Simulation summary

the study of doping limits (r²SCAN, against HSE06's band edges) gives Ru2HfGe (No. 225) a p-type doping limit above the VBM of -1.63 eV and a depth of the n-type pinning level below the bottom of the conduction band of 0.27 eV. r²SCAN gives LiZn2BO4 (No. 31) a calculated smallest valence-to-conduction band separation at the same k-point of 3.62 eV. r²SCAN gives Rh2CoAl (No. 225) a largest local moment of 2.23 Bohr magnetons, a μ_0M_s of 0.69 T, an absolute DOS spin polarization at EF of 81 % and an energy of the lowest non-ferromagnetic order relative to the ferromagnetic state of 66.5 meV per magnetic atom. the study of doping limits (r²SCAN+rVV10, against HSE06's band edges) gives LiTlMgZnS4 (I-4) a p-type doping limit above the VBM of 1.12 eV, a depth of the n-type pinning level below the bottom of the conduction band of 0.89 eV and a doping limit (lesser of n-type and p-type) of 0.89 eV. r²SCAN+rVV10 gives a (100)-oriented Cs2SnWN4 surface (No. 82) an E_vac − E_VBM of 3.16 eV. the study of adsorption in HSE06+D4 (starting from r²SCAN+rVV10's structures) gives a (100)-oriented PdAlGe2Ir2Te3 surface (No. 14) (slab: large) a HSE06-D4 adsorption energy of CO of -0.74 eV. r²SCAN+rVV10 predicts that the (10-17) surface of LiSbTe2 (R-3m) has a surface energy of 0.38 J/m^2. When GeAs2Te4 (trigonal, R-3m) is measured, the density is 6.26 g/cm³ (X-ray density). rev-vdW-DF2 gives GeAs2Te4 (No. 186) a mass density of 6.17 g cm⁻³ and a formation energy with respect to competing phases of 32 meV per atom. r²SCAN gives the point defect V_{O}^{0} in Sr5La3Ru4Ta4O24 (No. 1) (O-rich conditions) a defect formation enthalpy ΔHf of 4.94 eV. In the lab, Ga2S3 (Cc) shows a density of 3.75 g/cm³ and a cohesive energy of 3.92 eV per atom (heats of formation). r²SCAN+rVV10 gives Ga2S3 (P-3c1) a mass density of 2.90 g cm⁻³, a formation energy with respect to competing phases of 47 meV per atom and a cohesive energy (E_coh) of 3.83 eV/atom. r²SCAN gives Ti2Ir2Au2Al (No. 71) (remark: the magnetic order is undecided) a magnetic moment per atom of 0.08 μ_B/atom. r²SCAN+U predicts that Ca3Co(SeO3)4 (No. 88) has a ΔEf of -1.88 eV/atom. r²SCAN gives nickel monophosphide (NiP) (No. 36) a calculated VBM–CBM gap of 0.00 eV. Experimentally, MnV2O6 (C2/m) has a formation enthalpy of -477.9 kcal/mol (powder, 298.15 K, from the elements, solution calorimetry). r²SCAN+U predicts that brannerite-type manganese metavanadate has a ΔEf of -2.33 eV/atom. r²SCAN+rVV10 gives a (211)-oriented LiSbSe2 surface (No. 227) a surface energy of 0.45 J/m^2. r²SCAN gives a (100)-oriented Ag3Cu4O8 surface (No. 2) (slab: large) a ΔE_F* (r2SCAN) of 1.83 eV.